Simulation summary

r2SCAN+rVV10 run on a 3-atom Pt cluster on bare TiC(100), lowest flat-lying form finished: shortest Pt-Pt distance within the cluster = 2.62 Å, shortest distance to a surface C atom = 1.93 Å, net Bader charge on the cluster = -0.99 e, net Hirshfeld spin moment on the cluster = 0.0 μB, adhesion energy against the free cluster frozen in this shape (positive if bound) = 10.50 eV